Calculated properties

[DD-r2SCAN] cubic diamond (C), complex formed by Al on a lattice site and As on a lattice site, lowest-energy structure taken separately for each charge (remark: the pair may not be bound): minimum principal component of the elastic dipole tensor, charge state +1, Fermi level at the valence band maximum (positive for expansion) = 30.7 eV, elastic dipole tensor, middle principal component, q = +1, E_F at VBM, positive if the defect expands the lattice = 66.7 eV, P_1 in the +1 charge state for E_F = E_v (elastic dipole principal values ordered P_1 ≥ P_2 ≥ P_3, positive for dilatation of the crystal) = 66.7 eV
[DD-r2SCAN] ZB InP, indium–phosphorus divacancy, lowest-energy structure taken separately for each charge: algebraically smallest eigenvalue of P_ij, the elastic dipole tensor, in the 0 charge state (positive if the crystal expands) = -3.0 eV, median of the three elastic dipole tensor eigenvalues for the defect with charge 0 (positive when the crystal tends to expand) = 0.3 eV, largest principal value of the elastic dipole tensor in charge state 0 (positive for lattice expansion) = 0.3 eV